Relaxed structures from a DFT study of these cases:
- MoCl5 adsorbed on a full inhibitor layer of pinacolborane (bound by HBpin + H* → BC6H12O2* + H2; 2.7 per nm²) on amorphous Al2O3 with 7.2 OH per nm²
- the reaction MoCl5 → MoCl4* + Cl* at a full inhibitor layer of pinacolborane (bound by HBpin + H* → BC6H12O2* + H2; 2.7 per nm²) on amorphous Al2O3 with 7.2 OH per nm²
- the reaction O-H* + MoCl5 → O-MoCl4* + HCl at a full inhibitor layer of pinacolborane (bound by HBpin + H* → BC6H12O2* + H2; 2.7 per nm²) on amorphous Al2O3 with 7.2 OH per nm²
- the reaction O-[C6H12BO2]* + MoCl5 → O-MoCl4* + [C6H12BO2]Cl at a full inhibitor layer of pinacolborane (bound by HBpin + H* → BC6H12O2* + H2; 2.7 per nm²) on amorphous Al2O3 with 7.2 OH per nm²
- MoCl5 adsorbed on a full inhibitor layer of pinacolborane (bound by HBpin + H* → BC6H12O2* + H2; 2.7 per nm²), less one molecule per cell, on amorphous Al2O3 with 7.2 OH per nm²
- the reaction MoCl5 → MoCl4* + Cl* at a full inhibitor layer of pinacolborane (bound by HBpin + H* → BC6H12O2* + H2; 2.7 per nm²), less one molecule per cell, on amorphous Al2O3 with 7.2 OH per nm²
- the reaction O-[C6H12BO2]* + MoCl5 → O-MoCl4* + [C6H12BO2]Cl at a full inhibitor layer of pinacolborane (bound by HBpin + H* → BC6H12O2* + H2; 2.7 per nm²), less one molecule per cell, on amorphous Al2O3 with 7.2 OH per nm²
- the reaction O-H* + MoCl5 → O-MoCl4* + HCl at a full inhibitor layer of pinacolborane (bound by HBpin + H* → BC6H12O2* + H2; 2.7 per nm²), less one molecule per cell, on amorphous Al2O3 with 7.2 OH per nm²

They can include metastable forms and reference structures, such as a clean host or a free molecule. Learned potentials proposed many of the starting structures, and made any amorphous part.

A slab (Al36B2C12Cl4H35MoO65, net moment 1 μB), relaxed in r2SCAN+rVV10 with the first 52 atoms held:
155
Lattice="10.3634 0 0 -0.0736 10.699 0 0 0 32.5" pbc="T T F"
H 0.559 4.656 6
H 9.607 0.713 6.199
H 5.632 10.403 6.731
O 0.467 5.129 6.829
O 9.748 10.666 6.761
H 9.216 6.821 7.071
O 5.081 10.394 7.52
H 5.85 3.325 7.611
H 1.074 0.032 7.696
O 8.667 6.339 7.703
O 9.895 2.857 7.856
O 7.309 9.059 7.923
O 7.394 1.112 8.008
O 5.21 2.731 8.013
O 2.407 3.369 8.13
Al 9.449 4.684 8.081
Al 1.776 5.05 8.104
O 2.843 6.349 8.106
Al 8.641 10.293 8.097
O 1.708 0.529 8.281
Al 1.059 2.227 8.485
Al 5.694 1.061 8.626
O 7.882 4.029 8.639
O 9.609 8.793 8.656
Al 8.473 2.212 8.85
Al 5.698 9.097 8.78
Al 8.071 7.672 8.858
O 3.776 9.044 9.201
Al 3.864 3.176 9.336
O 0.419 4.942 9.326
O 9.387 0.712 9.424
Al 3.141 7.388 9.432
O 4.031 1.361 9.509
O 6.329 7.542 9.528
Al 2.936 10.63 9.5
O 5.972 10.427 9.972
Al 6.879 4.149 10.114
O 0.801 2.328 10.245
O 5.134 4.168 10.174
Al 10.305 8.272 10.16
O 1.593 7.613 10.329
O 9.011 7.104 10.36
O 7.605 2.534 10.503
O 2.728 4.054 10.619
Al 0.226 0.58 10.739
O 4.096 6.629 10.674
Al 0.954 4.024 10.781
O 1.936 10.629 10.955
O 7.274 5.504 11.122
Al 5.875 6.843 11.183
O 9.971 9.604 11.252
Al 4.009 4.947 11.604
Al 5.877 10.117 11.645
Al 8.894 5.929 11.708
O 10.061 4.54 11.952
Al 8.015 1.797 12.081
Al 1.997 7.277 12.088
O 9.741 1.31 12.212
O 6.362 8.445 12.191
O 4.383 10.539 12.522
O 6.892 0.536 12.574
O 2.484 5.652 12.572
O 5.231 5.972 12.617
O 0.282 7.428 12.667
Al 2.547 10.378 12.686
O 4.501 3.585 12.771
Al 10.098 9.127 12.896
O 2.741 8.529 13.093
O 7.633 3.079 13.2
O 2.295 1.425 13.31
O 8.614 5.915 13.51
O 0.892 10.22 13.528
Al 0.392 1.206 13.721
Al 3.517 2.537 13.759
Al 6.017 3.344 13.771
Al 9.692 4.346 13.823
Al 7.073 8.497 13.869
O 8.82 8.606 13.942
Al 5.36 0.21 14.073
Al 2.253 5.412 14.311
Al 5.135 6.158 14.321
O 0.181 2.863 14.399
O 5.071 1.911 14.462
O 0.548 5.508 14.51
Al 9.954 7.04 14.461
H 1.64 3.341 14.838
O 2.583 3.71 14.75
O 6.49 7.149 14.807
O 6.642 9.974 14.793
O 6.039 4.72 14.887
O 3.496 6.564 14.886
O 9.457 0.797 14.972
Al 2.833 8.34 14.988
O 3.929 9.947 14.95
Al 7.638 5.629 15.118
O 0.986 8.02 15.223
O 8.63 4.143 15.355
Al 9.143 2.475 15.66
Al 8.066 10.58 15.694
O 8.851 6.749 15.918
H 4.019 10.06 15.913
H 0.814 8.14 16.176
O 7.616 1.544 16.304
H 8.574 7.577 16.368
H 4.213 3.841 16.549
H 3.132 1.97 16.728
O 3.052 8.517 16.747
O 8.506 9.358 16.829
B 6.548 1.882 17.099
O 5.512 1.018 17.283
O 9.974 2.559 17.304
H 9.36 9.403 17.272
H 2.956 0.449 17.628
C 4.32 4.138 17.589
H 4.827 5.105 17.618
Cl 0.932 5.26 17.643
C 3.214 1.507 17.712
O 6.452 3.073 17.732
B 2.434 8.581 17.923
H 3.33 4.262 18.024
O 1.041 8.623 18.059
C 4.618 1.637 18.265
H 2.494 1.985 18.373
C 5.139 3.135 18.372
Mo 9.972 3.624 18.685
Cl 8.368 5.214 18.872
H 10.004 10.657 18.91
O 3.074 8.661 19.138
H 1.41 0.288 19.287
H 9.017 8.442 19.361
H 4.45 10.508 19.374
C 4.791 0.85 19.548
C 0.751 8.908 19.472
C 0.469 10.395 19.571
H 10.047 7.053 19.714
C 5.301 3.637 19.795
H 5.67 4.662 19.772
H 1.892 6.37 19.755
H 5.827 0.895 19.888
C 9.906 8.112 19.903
Cl 8.688 2.291 20.104
Cl 1.293 3.4 20.222
C 2.085 8.488 20.184
H 4.152 1.248 20.337
H 4.33 3.64 20.294
H 6.001 3.038 20.37
C 2.131 7.023 20.593
H 0.173 10.679 20.58
H 3.143 6.79 20.928
H 9.722 8.26 20.969
H 2.52 10.411 21.104
H 1.44 6.811 21.411
C 2.452 9.36 21.37
H 3.417 9.041 21.766
H 1.707 9.25 22.162

A slab (Al36B2C12Cl5H36MoO65, net moment 1 μB), relaxed in r2SCAN+rVV10 with the first 52 atoms held:
157
Lattice="10.3634 0 0 -0.0736 10.699 0 0 0 30" pbc="T T F"
H 0.559 4.656 6
H 9.607 0.713 6.199
H 5.632 10.403 6.731
O 0.467 5.129 6.829
O 9.748 10.666 6.761
H 9.216 6.821 7.071
O 5.081 10.394 7.52
H 5.85 3.325 7.611
H 1.074 0.032 7.696
O 8.667 6.339 7.703
O 9.895 2.857 7.856
O 7.309 9.059 7.923
O 7.394 1.112 8.008
O 5.21 2.731 8.013
O 2.407 3.369 8.13
Al 9.449 4.684 8.081
Al 1.776 5.05 8.104
O 2.843 6.349 8.106
Al 8.641 10.293 8.097
O 1.708 0.529 8.281
Al 1.059 2.227 8.485
Al 5.694 1.061 8.626
O 7.882 4.029 8.639
O 9.609 8.793 8.656
Al 8.473 2.212 8.85
Al 5.698 9.097 8.78
Al 8.071 7.672 8.858
O 3.776 9.044 9.201
Al 3.864 3.176 9.336
O 0.419 4.942 9.326
O 9.387 0.712 9.424
Al 3.141 7.388 9.432
O 4.031 1.361 9.509
O 6.329 7.542 9.528
Al 2.936 10.63 9.5
O 5.972 10.427 9.972
Al 6.879 4.149 10.114
O 0.801 2.328 10.245
O 5.134 4.168 10.174
Al 10.305 8.272 10.16
O 1.593 7.613 10.329
O 9.011 7.104 10.36
O 7.605 2.534 10.503
O 2.728 4.054 10.619
Al 0.226 0.58 10.739
O 4.096 6.629 10.674
Al 0.954 4.024 10.781
O 1.936 10.629 10.955
O 7.274 5.504 11.122
Al 5.875 6.843 11.183
O 9.971 9.604 11.252
Al 4.009 4.947 11.604
Al 5.879 10.122 11.642
Al 8.899 5.921 11.712
O 10.065 4.529 11.965
Al 8.022 1.81 12.085
Al 1.992 7.278 12.076
O 9.742 1.306 12.234
O 6.364 8.446 12.183
O 4.378 10.545 12.503
O 6.882 0.561 12.561
O 2.47 5.652 12.555
O 5.23 5.972 12.617
O 0.276 7.412 12.662
Al 2.541 10.386 12.683
O 4.507 3.589 12.765
Al 10.099 9.118 12.897
O 2.738 8.532 13.071
O 7.653 3.109 13.196
O 2.291 1.422 13.317
O 8.616 5.897 13.521
O 0.885 10.216 13.538
Al 3.517 2.539 13.745
Al 0.376 1.197 13.766
Al 6.026 3.343 13.768
Al 9.667 4.306 13.848
Al 7.071 8.485 13.858
O 8.82 8.587 13.942
Al 5.358 0.214 14.05
Al 2.239 5.409 14.283
Al 5.135 6.147 14.322
O 5.076 1.913 14.441
O 0.184 2.851 14.457
Al 9.956 7.024 14.457
O 0.538 5.482 14.553
O 2.576 3.717 14.726
O 6.637 9.97 14.744
H 1.629 3.334 14.813
O 6.494 7.137 14.803
O 6.033 4.711 14.898
O 3.49 6.547 14.868
O 3.944 9.926 14.922
Al 2.845 8.338 14.952
O 9.467 0.792 15.057
Al 7.637 5.622 15.121
O 1.007 7.999 15.196
O 8.623 4.134 15.398
Al 8.03 10.572 15.69
Al 9.144 2.469 15.799
O 8.854 6.743 15.938
H 4.074 10.022 15.882
H 0.845 8.042 16.169
O 7.546 1.525 16.28
H 3.355 2.089 16.253
H 8.56 7.609 16.321
O 3.13 8.488 16.716
H 4.103 4.038 16.752
O 8.347 9.258 16.771
H 2.828 0.533 16.92
B 6.454 1.795 17.066
O 5.438 0.889 17.183
C 3.152 1.544 17.167
O 9.803 2.667 17.491
H 8.905 9.406 17.54
H 2.336 2.043 17.686
O 6.276 2.971 17.717
H 9.871 3.617 17.658
H 10.228 5.758 17.698
C 4.178 4.09 17.836
B 2.505 8.059 17.804
O 1.102 8.008 17.874
C 4.401 1.484 18.022
H 1.583 5.431 18.011
H 4.665 5.029 18.104
Cl 0.464 0.127 18.271
H 3.175 4.093 18.26
C 4.985 2.928 18.391
C 0.644 5.756 18.465
H 3.865 10.255 18.806
H 9.006 7.45 18.921
C 0.77 7.166 19.014
O 3.087 7.598 18.959
C 4.186 0.545 19.195
Cl 7.797 0.543 19.296
H 0.384 5.057 19.257
Mo 9.794 1.716 19.524
C 9.824 7.615 19.627
H 5.078 0.446 19.808
H 3.361 0.886 19.82
C 5.221 3.135 19.876
C 2.03 7.363 19.927
H 9.84 8.667 19.908
Cl 1.451 2.777 19.963
H 5.649 4.125 20.033
Cl 8.626 3.596 20.051
H 2.641 5.299 20.127
H 1.646 9.479 20.235
H 5.91 2.395 20.28
H 4.281 3.078 20.426
H 9.61 7.024 20.521
C 2.396 6.151 20.757
C 1.937 8.599 20.81
H 2.917 8.788 21.248
H 1.573 5.87 21.417
H 3.265 6.381 21.374
Cl 9.995 0.732 21.562
H 1.217 8.459 21.617

A slab (Al36B2C12Cl5H36MoO65, net moment 1 μB), relaxed in r2SCAN+rVV10 with the first 52 atoms held:
157
Lattice="10.3634 0 0 -0.0736 10.699 0 0 0 30" pbc="T T F"
H 0.559 4.656 6
H 9.607 0.713 6.199
H 5.632 10.403 6.731
O 0.467 5.129 6.829
O 9.748 10.666 6.761
H 9.216 6.821 7.071
O 5.081 10.394 7.52
H 5.85 3.325 7.611
H 1.074 0.032 7.696
O 8.667 6.339 7.703
O 9.895 2.857 7.856
O 7.309 9.059 7.923
O 7.394 1.112 8.008
O 5.21 2.731 8.013
O 2.407 3.369 8.13
Al 9.449 4.684 8.081
Al 1.776 5.05 8.104
O 2.843 6.349 8.106
Al 8.641 10.293 8.097
O 1.708 0.529 8.281
Al 1.059 2.227 8.485
Al 5.694 1.061 8.626
O 7.882 4.029 8.639
O 9.609 8.793 8.656
Al 8.473 2.212 8.85
Al 5.698 9.097 8.78
Al 8.071 7.672 8.858
O 3.776 9.044 9.201
Al 3.864 3.176 9.336
O 0.419 4.942 9.326
O 9.387 0.712 9.424
Al 3.141 7.388 9.432
O 4.031 1.361 9.509
O 6.329 7.542 9.528
Al 2.936 10.63 9.5
O 5.972 10.427 9.972
Al 6.879 4.149 10.114
O 0.801 2.328 10.245
O 5.134 4.168 10.174
Al 10.305 8.272 10.16
O 1.593 7.613 10.329
O 9.011 7.104 10.36
O 7.605 2.534 10.503
O 2.728 4.054 10.619
Al 0.226 0.58 10.739
O 4.096 6.629 10.674
Al 0.954 4.024 10.781
O 1.936 10.629 10.955
O 7.274 5.504 11.122
Al 5.875 6.843 11.183
O 9.971 9.604 11.252
Al 4.009 4.947 11.604
Al 5.892 10.127 11.646
Al 8.897 5.928 11.706
O 10.048 4.525 11.955
Al 8.036 1.812 12.079
Al 1.986 7.267 12.081
O 9.761 1.32 12.241
O 6.367 8.441 12.18
O 6.915 0.556 12.548
O 4.387 10.526 12.514
O 2.465 5.647 12.555
O 5.228 5.968 12.619
O 4.533 3.555 12.727
O 0.258 7.402 12.655
Al 2.544 10.379 12.685
Al 10.088 9.107 12.894
O 2.718 8.531 13.073
O 7.684 3.112 13.203
O 2.306 1.401 13.336
O 8.599 5.894 13.517
O 0.868 10.203 13.55
Al 6.028 3.326 13.745
Al 0.403 1.182 13.755
Al 3.502 2.578 13.777
Al 9.635 4.314 13.815
Al 7.055 8.476 13.856
O 8.807 8.594 13.946
Al 5.319 0.204 14.074
Al 2.246 5.357 14.295
Al 5.117 6.129 14.325
O 5.083 1.908 14.445
O 0.286 2.884 14.409
O 0.524 5.469 14.53
Al 9.956 7.011 14.455
H 1.239 3.241 14.664
O 2.624 3.734 14.731
O 6.624 9.97 14.738
O 6.479 7.128 14.805
O 6.043 4.696 14.885
O 3.478 6.555 14.864
O 3.923 9.91 14.939
O 9.443 0.888 15.045
Al 2.829 8.317 14.958
Al 7.623 5.619 15.109
O 0.986 7.993 15.199
O 8.637 4.114 15.387
Al 8.031 10.573 15.652
Al 9.039 2.471 15.897
O 8.844 6.725 15.934
H 4.04 10.009 15.9
H 0.819 8.041 16.169
O 7.505 1.491 16.318
H 3.269 2.114 16.276
H 8.558 7.594 16.314
O 3.091 8.481 16.729
O 8.396 9.277 16.734
H 4.046 4.016 16.763
H 2.767 0.53 16.909
B 6.395 1.756 17.089
O 5.376 0.859 17.19
C 3.088 1.537 17.176
O 9.754 2.664 17.542
H 8.972 9.432 17.488
H 2.276 2.017 17.716
O 6.229 2.932 17.739
H 9.943 3.599 17.7
H 10.191 5.741 17.696
C 4.135 4.069 17.847
B 2.465 8.048 17.814
O 1.061 7.997 17.884
C 4.337 1.462 18.029
H 1.547 5.418 18.006
H 4.632 5.004 18.113
Cl 0.426 0.119 18.345
H 3.135 4.081 18.277
C 4.93 2.901 18.404
C 0.608 5.738 18.463
H 3.787 10.234 18.807
H 8.967 7.436 18.919
C 0.73 7.147 19.019
O 3.046 7.585 18.971
C 4.12 0.521 19.199
Cl 7.751 0.518 19.327
H 0.351 5.037 19.255
Mo 9.733 1.703 19.592
C 9.781 7.589 19.631
H 5.015 0.41 19.807
H 3.301 0.867 19.83
C 5.163 3.103 19.891
C 1.988 7.341 19.935
H 9.797 8.638 19.925
Cl 1.395 2.76 20.021
Cl 8.569 3.586 20.094
H 5.595 4.091 20.05
H 2.607 5.278 20.121
H 5.847 2.359 20.295
H 1.6 9.454 20.263
H 4.22 3.051 20.437
H 9.562 6.988 20.516
C 2.356 6.123 20.756
C 1.891 8.569 20.829
H 2.87 8.755 21.271
H 1.531 5.834 21.411
H 3.222 6.352 21.379
Cl 9.919 0.722 21.627
H 1.17 8.419 21.634

A slab (Al36B2C12H36O65), relaxed in r2SCAN+rVV10 with the first 52 atoms held:
151
Lattice="10.3634 0 0 -0.0736 10.699 0 0 0 30" pbc="T T F"
H 0.559 4.656 6
H 9.607 0.713 6.199
H 5.632 10.403 6.731
O 0.467 5.129 6.829
O 9.748 10.666 6.761
H 9.216 6.821 7.071
O 5.081 10.394 7.52
H 5.85 3.325 7.611
H 1.074 0.032 7.696
O 8.667 6.339 7.703
O 9.895 2.857 7.856
O 7.309 9.059 7.923
O 7.394 1.112 8.008
O 5.21 2.731 8.013
O 2.407 3.369 8.13
Al 9.449 4.684 8.081
Al 1.776 5.05 8.104
O 2.843 6.349 8.106
Al 8.641 10.293 8.097
O 1.708 0.529 8.281
Al 1.059 2.227 8.485
Al 5.694 1.061 8.626
O 7.882 4.029 8.639
O 9.609 8.793 8.656
Al 8.473 2.212 8.85
Al 5.698 9.097 8.78
Al 8.071 7.672 8.858
O 3.776 9.044 9.201
Al 3.864 3.176 9.336
O 0.419 4.942 9.326
O 9.387 0.712 9.424
Al 3.141 7.388 9.432
O 4.031 1.361 9.509
O 6.329 7.542 9.528
Al 2.936 10.63 9.5
O 5.972 10.427 9.972
Al 6.879 4.149 10.114
O 0.801 2.328 10.245
O 5.134 4.168 10.174
Al 10.305 8.272 10.16
O 1.593 7.613 10.329
O 9.011 7.104 10.36
O 7.605 2.534 10.503
O 2.728 4.054 10.619
Al 0.226 0.58 10.739
O 4.096 6.629 10.674
Al 0.954 4.024 10.781
O 1.936 10.629 10.955
O 7.274 5.504 11.122
Al 5.875 6.843 11.183
O 9.971 9.604 11.252
Al 4.009 4.947 11.604
Al 5.883 10.123 11.645
Al 8.893 5.922 11.706
O 10.067 4.548 11.955
Al 8.015 1.812 12.087
Al 1.997 7.281 12.087
O 9.736 1.306 12.208
O 6.369 8.447 12.19
O 4.382 10.535 12.513
O 6.885 0.554 12.573
O 2.48 5.655 12.571
O 5.236 5.972 12.618
O 0.287 7.436 12.676
Al 2.543 10.387 12.688
O 4.494 3.596 12.784
Al 10.091 9.136 12.898
O 2.748 8.532 13.088
O 7.623 3.119 13.173
O 2.3 1.423 13.305
O 8.626 5.916 13.514
O 0.886 10.22 13.542
Al 0.376 1.212 13.727
Al 3.506 2.546 13.772
Al 6.017 3.343 13.775
Al 9.695 4.329 13.832
Al 7.074 8.498 13.867
O 8.824 8.601 13.955
Al 5.341 0.219 14.061
Al 2.255 5.402 14.305
Al 5.148 6.147 14.323
O 0.223 2.876 14.367
O 5.064 1.916 14.466
O 0.551 5.502 14.548
Al 9.967 7.039 14.451
H 1.608 3.333 14.807
O 2.575 3.709 14.773
O 6.505 7.141 14.808
O 6.618 9.977 14.77
O 6.043 4.713 14.911
O 3.509 6.549 14.885
O 3.893 9.972 14.944
O 9.42 0.838 14.956
Al 2.855 8.341 14.966
Al 7.658 5.617 15.108
O 1.027 7.986 15.236
O 8.647 4.137 15.368
Al 8.021 10.644 15.664
Al 9.247 2.498 15.792
O 8.867 6.752 15.944
H 3.982 10.105 15.904
H 0.948 7.77 16.19
O 7.57 1.567 16.331
H 8.56 7.609 16.313
H 4.274 3.488 16.664
O 3.148 8.497 16.743
O 8.396 9.407 16.82
H 2.906 1.676 17.146
B 6.527 1.804 17.172
O 10.185 2.409 17.242
O 5.455 0.944 17.252
H 9.121 9.592 17.42
C 4.28 3.821 17.7
H 4.729 4.816 17.731
H 10.19 3.166 17.826
O 1.462 7.172 17.8
B 2.583 8.014 17.836
H 2.98 0.112 17.983
O 6.449 2.879 18.011
H 3.245 3.887 18.04
C 3.192 1.179 18.073
C 4.659 1.374 18.399
H 9.39 7.813 18.549
C 5.1 2.875 18.562
H 9.949 5.491 18.644
H 2.559 1.578 18.869
H 1.188 4.913 19.126
C 0.937 7.064 19.148
O 2.956 8.298 19.136
H 0.153 9.082 19.093
C 0.415 5.652 19.336
C 10.162 8.063 19.276
H 4.814 10.149 19.3
H 3.308 5.685 19.466
C 5.073 0.491 19.566
H 6.134 0.614 19.792
C 5.169 3.359 19.994
H 5.501 4.398 20.01
C 2.188 7.45 20.022
H 9.713 8.033 20.27
H 0.05 5.502 20.355
C 3.061 6.253 20.362
H 4.493 0.723 20.461
H 4.184 3.309 20.463
H 5.868 2.765 20.581
H 3.992 6.61 20.805
H 1.373 9.18 21.04
H 2.571 5.586 21.074
C 1.865 8.239 21.276
H 2.792 8.463 21.807
H 1.222 7.662 21.944

A slab (Al36B2C12Cl5H36MoO65, net moment 1 μB), relaxed in r2SCAN+rVV10 with the first 52 atoms held:
157
Lattice="10.3634 0 0 -0.0736 10.699 0 0 0 30" pbc="T T F"
H 0.559 4.656 6
H 9.607 0.713 6.199
H 5.632 10.403 6.731
O 0.467 5.129 6.829
O 9.748 10.666 6.761
H 9.216 6.821 7.071
O 5.081 10.394 7.52
H 5.85 3.325 7.611
H 1.074 0.032 7.696
O 8.667 6.339 7.703
O 9.895 2.857 7.856
O 7.309 9.059 7.923
O 7.394 1.112 8.008
O 5.21 2.731 8.013
O 2.407 3.369 8.13
Al 9.449 4.684 8.081
Al 1.776 5.05 8.104
O 2.843 6.349 8.106
Al 8.641 10.293 8.097
O 1.708 0.529 8.281
Al 1.059 2.227 8.485
Al 5.694 1.061 8.626
O 7.882 4.029 8.639
O 9.609 8.793 8.656
Al 8.473 2.212 8.85
Al 5.698 9.097 8.78
Al 8.071 7.672 8.858
O 3.776 9.044 9.201
Al 3.864 3.176 9.336
O 0.419 4.942 9.326
O 9.387 0.712 9.424
Al 3.141 7.388 9.432
O 4.031 1.361 9.509
O 6.329 7.542 9.528
Al 2.936 10.63 9.5
O 5.972 10.427 9.972
Al 6.879 4.149 10.114
O 0.801 2.328 10.245
O 5.134 4.168 10.174
Al 10.305 8.272 10.16
O 1.593 7.613 10.329
O 9.011 7.104 10.36
O 7.605 2.534 10.503
O 2.728 4.054 10.619
Al 0.226 0.58 10.739
O 4.096 6.629 10.674
Al 0.954 4.024 10.781
O 1.936 10.629 10.955
O 7.274 5.504 11.122
Al 5.875 6.843 11.183
O 9.971 9.604 11.252
Al 4.009 4.947 11.604
Al 5.889 10.123 11.641
Al 8.888 5.931 11.694
O 10.043 4.567 11.919
Al 8.021 1.82 12.087
Al 1.996 7.273 12.085
O 9.727 1.293 12.217
O 6.382 8.451 12.197
O 4.398 10.525 12.509
O 6.883 0.564 12.579
O 2.481 5.654 12.566
O 5.242 5.966 12.622
O 4.544 3.547 12.735
O 0.279 7.43 12.671
Al 2.554 10.405 12.692
Al 10.1 9.131 12.895
O 2.719 8.556 13.07
O 7.667 3.151 13.163
O 2.372 1.385 13.375
O 8.626 5.911 13.516
O 0.847 10.247 13.571
Al 0.371 1.228 13.737
Al 6.037 3.347 13.74
Al 3.535 2.583 13.83
Al 9.677 4.328 13.782
Al 7.08 8.502 13.874
Al 5.383 0.232 14.038
O 8.83 8.617 13.966
O 0.422 2.967 14.061
Al 2.284 5.349 14.313
Al 5.146 6.135 14.329
Al 10.003 7.029 14.447
O 5.132 1.918 14.491
H 1.278 3.255 14.519
O 0.557 5.49 14.535
O 2.739 3.767 14.804
O 6.512 7.138 14.807
O 6.676 10.003 14.789
O 6.079 4.706 14.908
O 3.513 6.572 14.852
Al 2.878 8.326 14.933
O 3.993 9.902 14.932
O 9.331 1.084 14.991
Al 7.665 5.624 15.083
O 1.033 8.017 15.203
O 8.69 4.097 15.362
Al 8.11 10.615 15.649
O 8.882 6.722 15.942
H 4.144 9.98 15.887
Al 9.028 2.552 16.156
H 0.881 8.046 16.176
H 8.605 7.588 16.32
O 7.586 1.412 16.656
O 3.19 8.427 16.714
O 8.597 9.369 16.747
H 4.647 3.086 16.786
H 2.971 1.277 16.996
Cl 0.631 2.378 17.079
O 5.453 0.592 17.319
H 0.155 5.69 17.333
H 9.347 9.498 17.333
B 6.52 1.403 17.491
H 1.854 5.466 17.732
H 2.81 10.358 17.69
C 4.36 3.334 17.809
H 3.272 3.412 17.834
B 2.548 8.003 17.785
C 3.111 0.698 17.906
H 9.121 4.306 17.924
O 1.139 8.007 17.872
O 8.606 3.483 17.969
H 4.784 4.306 18.068
C 0.867 5.663 18.161
C 4.514 0.836 18.422
H 2.398 1.057 18.648
O 6.359 2.254 18.623
H 9.061 7.129 18.723
C 4.829 2.297 18.81
H 0.638 4.835 18.828
C 0.832 7.001 18.884
O 3.119 7.494 18.933
H 4.725 9.524 19.074
Cl 8.862 0.783 19.478
C 9.835 7.281 19.478
C 4.762 10.524 19.507
Mo 8.051 2.925 19.772
H 9.76 8.306 19.843
Cl 7.002 4.983 19.94
C 2.041 7.185 19.854
H 5.754 10.69 19.934
H 2.652 5.117 19.964
H 3.3 2.637 20.195
C 4.393 2.651 20.206
H 1.579 9.271 20.226
H 9.635 6.6 20.308
H 4.023 10.57 20.307
H 4.708 3.655 20.48
C 2.423 5.945 20.633
Cl 9.982 3.613 20.736
C 1.866 8.378 20.785
H 4.735 1.947 20.955
H 3.31 6.154 21.235
H 1.616 5.645 21.304
H 2.813 8.572 21.289
H 1.106 8.183 21.543
Cl 7.144 2.276 21.787

A slab (Al36B2C12Cl5H36MoO65, net moment 1 μB), relaxed in r2SCAN+rVV10 with the first 52 atoms held:
157
Lattice="10.3634 0 0 -0.0736 10.699 0 0 0 30" pbc="T T F"
H 0.559 4.656 6
H 9.607 0.713 6.199
H 5.632 10.403 6.731
O 0.467 5.129 6.829
O 9.748 10.666 6.761
H 9.216 6.821 7.071
O 5.081 10.394 7.52
H 5.85 3.325 7.611
H 1.074 0.032 7.696
O 8.667 6.339 7.703
O 9.895 2.857 7.856
O 7.309 9.059 7.923
O 7.394 1.112 8.008
O 5.21 2.731 8.013
O 2.407 3.369 8.13
Al 9.449 4.684 8.081
Al 1.776 5.05 8.104
O 2.843 6.349 8.106
Al 8.641 10.293 8.097
O 1.708 0.529 8.281
Al 1.059 2.227 8.485
Al 5.694 1.061 8.626
O 7.882 4.029 8.639
O 9.609 8.793 8.656
Al 8.473 2.212 8.85
Al 5.698 9.097 8.78
Al 8.071 7.672 8.858
O 3.776 9.044 9.201
Al 3.864 3.176 9.336
O 0.419 4.942 9.326
O 9.387 0.712 9.424
Al 3.141 7.388 9.432
O 4.031 1.361 9.509
O 6.329 7.542 9.528
Al 2.936 10.63 9.5
O 5.972 10.427 9.972
Al 6.879 4.149 10.114
O 0.801 2.328 10.245
O 5.134 4.168 10.174
Al 10.305 8.272 10.16
O 1.593 7.613 10.329
O 9.011 7.104 10.36
O 7.605 2.534 10.503
O 2.728 4.054 10.619
Al 0.226 0.58 10.739
O 4.096 6.629 10.674
Al 0.954 4.024 10.781
O 1.936 10.629 10.955
O 7.274 5.504 11.122
Al 5.875 6.843 11.183
O 9.971 9.604 11.252
Al 4.009 4.947 11.604
Al 5.888 10.122 11.641
Al 8.888 5.931 11.694
O 10.044 4.567 11.92
Al 8.019 1.82 12.087
Al 1.997 7.273 12.085
O 9.726 1.293 12.218
O 6.383 8.451 12.197
O 4.397 10.526 12.507
O 6.88 0.564 12.58
O 2.482 5.654 12.565
O 5.243 5.966 12.622
O 4.542 3.549 12.736
O 0.28 7.432 12.672
Al 2.553 10.406 12.691
Al 10.101 9.132 12.895
O 2.719 8.557 13.07
O 7.664 3.15 13.163
O 2.371 1.386 13.372
O 8.628 5.912 13.516
O 0.846 10.248 13.572
Al 0.369 1.229 13.737
Al 6.035 3.348 13.741
Al 3.534 2.583 13.829
Al 9.681 4.331 13.784
Al 7.081 8.504 13.875
Al 5.385 0.234 14.035
O 8.831 8.617 13.965
O 0.422 2.967 14.066
Al 2.285 5.349 14.312
Al 5.147 6.136 14.329
Al 10.004 7.031 14.447
O 5.13 1.918 14.491
H 1.28 3.255 14.521
O 0.559 5.493 14.537
O 2.738 3.766 14.804
O 6.513 7.139 14.807
O 6.676 10.003 14.79
O 6.079 4.707 14.909
O 3.514 6.572 14.851
Al 2.88 8.326 14.933
O 3.994 9.903 14.931
O 9.329 1.086 14.993
Al 7.666 5.625 15.083
O 1.035 8.02 15.205
O 8.691 4.099 15.36
Al 8.106 10.62 15.651
O 8.883 6.726 15.941
H 4.149 9.982 15.885
Al 9.024 2.555 16.154
H 0.883 8.05 16.176
H 8.604 7.59 16.32
O 7.578 1.421 16.653
O 3.195 8.421 16.713
H 4.615 3.086 16.783
O 8.596 9.377 16.752
H 2.96 1.27 16.994
Cl 0.622 2.377 17.092
O 5.448 0.597 17.316
H 0.132 5.702 17.342
H 9.356 9.505 17.325
B 6.51 1.415 17.485
H 1.835 5.466 17.72
H 2.813 10.348 17.684
C 4.332 3.333 17.808
H 3.243 3.402 17.838
B 2.556 7.994 17.784
C 3.105 0.69 17.902
H 9.175 4.275 17.943
O 1.147 8.01 17.879
O 8.607 3.486 17.972
H 4.748 4.309 18.063
C 0.855 5.668 18.162
C 4.508 0.837 18.418
H 2.39 1.042 18.646
O 6.343 2.271 18.612
H 9.066 7.157 18.74
C 4.814 2.3 18.806
H 0.63 4.84 18.832
C 0.837 7.004 18.889
O 3.129 7.474 18.926
H 4.73 9.527 19.073
Cl 8.804 0.788 19.492
C 9.846 7.295 19.492
C 4.761 10.528 19.505
Mo 8.029 2.943 19.774
H 5.825 0.001 19.932
Cl 6.957 4.986 19.921
C 2.055 7.171 19.853
H 9.784 8.317 19.865
H 2.639 5.094 19.952
H 3.289 2.611 20.203
C 4.382 2.647 20.204
H 1.614 9.259 20.238
H 9.641 6.609 20.318
H 4.022 10.571 20.305
H 4.678 3.658 20.475
C 2.429 5.924 20.624
Cl 9.961 3.623 20.74
C 1.898 8.361 20.79
H 4.747 1.952 20.951
H 3.325 6.12 21.216
H 1.626 5.634 21.304
H 2.851 8.544 21.287
H 1.143 8.168 21.554
Cl 7.136 2.322 21.813
